Computed values

compound & system & method & remark & result \\
\hline
polar orthorhombic (Pca21) HfO2 with Gd on 6.25% of the cation sites and compensating vacancies on 1.56% of the O sites & (111) film at -2% biaxial strain, one quasi-random Hf30Gd2O63 cell & HSE06 on r²SCAN+rVV10 geometries & not checked against measurements; 4f levels left out & calculated bandgap (counting any defect levels) 4.85 eV \\
single Mo atom adsorbed on Mo(110) with 10.7 preadsorbed F atoms per nm² & 1.12 nm² cell & r²SCAN+rVV10//rev-vdW-DF2 & the same calculation in rev-vdW-DF2 missed its lab check on clean surfaces; the layer rearranges into a higher form than its reference, and a lower one may exist; the layer has a lower arrangement that the search missed & formation energy relative to Mo(s) 1.73 eV; adsorption energy difference from the bare surface (positive if weaker) 0.56 eV \\
InGaZnO4 (amorphous) & O atom (bonded to 2 In, 1 Ga and 1 Zn; 2.95 Å from the defect) at an O vacancy holding one H (charge -1; as H on metal; the missing O was bonded to 3 In and 1 Ga; nearest metals In at 2.1 Å, In at 2.3 Å, Ga at 2.4 Å, In at 2.6 Å and Ga at 3.7 Å) & r²SCAN & not checked against measurements; a learned potential made the glass; metals trap two of the electrons, and in HSE06 such forms are almost never as stable as charge +1; without the cell's charged background, about 0.2 eV higher per unit of positive charge; with the core hole its sign may differ & initial-state O 1s core-level shift (CLS) from the mean O binding energy in the defect-free film -0.41 eV; initial-state chemical shift of the O 1s XPS binding energy from the same atom's defect-free value 0.08 eV \\
gaseous Si(O)MeF & name: fluoro(methyl)oxosilicon & ωB97M-V//ωB97X-D3(BJ) & - & O 2p character of the orbital vacated on vertical ionization 85 %; Si 3p character of the orbital vacated on vertical ionization 5 %; C 2p character of the orbital vacated on vertical ionization 4 %; r_rms of the orbital vacated on vertical ionisation 1.2 angstrom \\
gaseous CFClBr & name: bromochlorofluoromethyl radical & ωB97M-V//ωB97X-D3(BJ) & not checked against measurements & vertical ionization potential 8.93 eV; EA_v 0.81 eV; adiabatic electron affinity (AEA) 2.21 eV; first VDE of the corresponding monoanion 3.43 eV \\
bare Si(100), with buckled dimers (p(2×2)) & reaction PH3 → PH2* + H*, 1.18 nm² cell & optB88-vdW//r²SCAN+rVV10 & r2SCAN+rVV10 missed its lab check on barriers; a lower path may exist & ETS − EIS, with the adsorbed state as initial state (IS) 0.44 eV; apparent activation energy relative to the separated reactants -0.71 eV \\
a 4-atom Cu cluster on α-cristobalite SiO2(101) with 4.9 Si-H per nm² & unreacted with the surface & HSE06+D3(BJ)//r²SCAN+rVV10 & the same calculation in r2SCAN+rVV10 missed its lab check; rests on an intact structure that is metastable against reacting with the surface & energy of the heaped or upright form less the flat-lying form 0.38 eV \\
pair of neutral In and Hg atoms in vacuum & lowest electronic state found, classical scattering by the repulsive part of the potential, by centre-of-mass energy & scalar-relativistic PBE0 & not checked against measurements & MTCS at 100 eV 5.86 Å²; MTCS at 300 eV 3.85 Å²; MTCS at 1000 eV 2.21 Å²; MTCS at 3000 eV 1.24 Å² \\